First-principles data

With PBEsol, we obtain for tetragonal Co1 Fe2 Ni1 in P4/mmm (at the lattice parameters of Fe₂CoPd) (remark: without LO-TO splitting) a highest zone-center phonon frequency of 254 cm⁻¹.

Calculations on tetragonal Fe1 La2 Mn1 Si2 in P4̄m2 with revTPSS yield a density of states within about 0.2 eV of the Fermi level of 0.908 states/eV per atom, a spin polarisation near the Fermi level of -51.46 % and a largest spin moment on one atom of 2.120 μB.

Calculations on tetragonal Pb1 Sc2 Te4 in I4̄m2 (at 3 GPa) with PET-MAD-S 1.6 (machine-learned potential) yield a volume of 30.5 Å³ per atom.

Calculations on tetragonal Li1 Na1 O2 Zn1 in I4mm (at 7.5 GPa) with PBEsol yield a lattice constant a of 3.075 Å, a lattice constant c of 11.91 Å, a density of 3.755 g/cm³, a mean distance to the nearest neighbour of 1.885 Å and a mean distance from the Li site to its 5 nearest neighbours of 2.184 Å.